At the r²SCAN+rVV10 level, the (11-24) surface of Ba2CuAuSb2 (P-6m2) (ending in Ba2CuAuSb2 over Ba2CuAuSb2) shows a surface formation energy of 0.72 J m-2. At the r2SCAN meta-GGA level, the (1 1 0) face of Rh₂ZnGe (rhodium zinc germanide) (Fm-3m, cubic) (Rh₂ZnGe termination above Rh₂ZnGe) shows a surface formation energy of 1.21 J m-2. According to r2SCAN meta-GGA, the (1 0 0) face of forsterite (Mg₂SiO₄) (Mg termination above 2 O) has a surface formation energy of 1.21 J m-2. At the r2SCAN meta-GGA level, the (1 1 -2) face of ScTi₅N₄ (scandium titanium nitride) (C2/m, monoclinic) (ScTi₅N₄ termination above ScTi₅N₄) shows a surface formation energy of 1.72 J m-2. According to r²SCAN+rVV10, the (0 1 0) face of La₆SnP₄ (lanthanum tin phosphide) (Cmcm, orthorhombic) (2 La termination above LaSn) has a surface formation energy of 1.43 J m-2. At the r2SCAN meta-GGA level, the (110) surface of Zn2Ti3O8 (C2/m) (ending in O over O and Zn) shows a surface formation energy of 1.15 J m-2. According to r2SCAN meta-GGA, a (0 0 1)-oriented E-phase TiNiSi surface (Ni termination above Si) has a surface formation energy of 2.72 J m-2. At the r2SCAN meta-GGA level, the (0 1 0) face of V₈GaC₄ (vanadium gallium carbide) (C2/m, monoclinic) (V₈GaC₄ termination above V₈GaC₄) shows a surface formation energy of 3.16 J m-2.